First-principles data

Formula; Case; Functional; Remark; Result
H-covered InP(001)-2×2; neutral C atom on P's site, 1 H/dimer, cell area 1.39 nm²; HSE06-D3(BJ)//r2SCAN+rVV10; "r2SCAN+rVV10 missed its lab check; a carrier lies partly on the slab's underside"; "segregation energy from the ninth atomic layer to the top atomic layer (a covered site) (negative if favourable) -1.22 eV; segregation energy from the ninth atomic layer to the top atomic layer (a threefold site next to one anion) (negative if favourable) -0.64 eV; segregation energy from the ninth atomic layer to the third atomic layer (negative if favourable) -0.38 eV; segregation energy from the ninth atomic layer to the seventh atomic layer (negative if favourable) -0.11 eV"
H-covered InP(001)-2×2; neutral N atom on P's site, one H on each dimer, 1.39 nm² cell; r2SCAN+rVV10; this method missed its lab check; "segregation energy from the ninth atomic layer to the top atomic layer (a covered site) (negative if favourable) -0.61 eV; segregation energy from the ninth atomic layer to the top atomic layer (a threefold site next to one anion) (negative if favourable) -0.26 eV; segregation energy from the ninth atomic layer to the third atomic layer (negative if favourable) -0.55 eV; segregation energy from the ninth atomic layer to the fifth atomic layer (negative if favourable) -0.03 eV; segregation energy from the ninth atomic layer to the seventh atomic layer (negative if favourable) -0.14 eV"
H-covered GaP(001)-2×2; neutral As atom on P's site, 1 H/dimer, cell area 1.18 nm²; rev-vdW-DF2//r2SCAN+rVV10; r2SCAN+rVV10 missed its lab check; "segregation energy from the ninth atomic layer to the top atomic layer (a covered site) (negative if favourable) 0.10 eV; segregation energy from the ninth atomic layer to the top atomic layer (a threefold site next to one anion) (negative if favourable) -0.31 eV; segregation energy from the ninth atomic layer to the third atomic layer (negative if favourable) -0.16 eV; segregation energy from the ninth atomic layer to the fifth atomic layer (negative if favourable) -0.02 eV; segregation energy from the ninth atomic layer to the seventh atomic layer (negative if favourable) -0.03 eV"